Simulation summary

PBEsol+DMFT predicts that cubic Mn3Pt (Pm-3m, no. 221) ((110) plane strained biaxially by +3%) has a long-time d-shell moment in the paramagnet (maximum over sites) of 2.773 μ_B and a max. d-shell μ_inst of 3.176 μ_B.